First-principles data

At the PET-OMat-S (machine-learned potential) level, Ti9Al3CN2 [P-3m1] shows a volume per atom of 14.2 A^3/atom.